Simulation summary

[DFT-PBEsol] alpha-cristobalite SiO2 (101) surface carrying 4.9 × 10¹⁴ single silanols/cm², band of the O-H stretch of OH bonded to Si (one mode per cell) at the reacting site after the step O-HfCl3* + H2 → O-HfHCl2* + HCl (earlier: HfCl4 binds at O-H and loses Cl as HCl), A_cell = 1.6 nm² (remark: not checked against measurements; the product may have lower forms): infrared band strength per cell for out-of-plane polarisation = 170 km/mol
[PBE0-D3(BJ) on r²SCAN+rVV10 geometries] amorphous In2O3 network, reaction In-O + CH3OH → In-OCH3 + H-O of one molecule with one In-O bond, for one 2.23 Å bond chosen for a low-energy transition state, attacked In bonded to 5 O, leaving O bonded to 4 In at 95°, 109° and 111° to that bond (remark: the same calculation in r2SCAN+rVV10 missed its lab check on reaction energies; a learned potential made the glass; other bonds change too; the search is unsure in glasses with a metal; the molecule falls apart with no barrier; includes a lasting rearrangement of the glass): energy of the product minus that of the free molecule plus the empty glass = 1.45 eV